DFT results

## tetragonal IrCoSi4 (iridium cobalt silicide) [P4/mmm], (101)-oriented surface, 9.6 Å film
r2SCAN meta-GGA results
remark: doubtful: the cell's symmetry or starting geometry may have kept it from a lower structure
work function φ: 5.1 eV